DFT results

crystal	experimental value	theory	calculated band gap [eV]
stannite-type Cu$_{2}$SiTe$_{4}$Zn	band gap 1.47 eV (tetragonal)	DFT (PBEsol)	0.20